Calculated properties

The band of the O-H stretch of hydrogen-bonded OH bonded to Si (one mode per cell) at the reacting site before the step O-HfCl3* + MeOH → O-HfCl2(OMe)* + HCl (earlier: HfCl4 binds at O-H and loses Cl as HCl) on α-cristobalite SiO2(101) with 4.9 single silanols per nm² (1.6 nm² cell) was studied in rev-vdW-DF2 (remark: such values missed their lab check in r2SCAN+rVV10), where its harmonic wavenumber equals 3487 cm-1.